{"compound": "CaIn₂", "space_group": "#194", "system": "(11-20) plane strained biaxially by +1.5%", "method": "PBEsol", "cell volume per atom [Å^3/atom]": 26.7}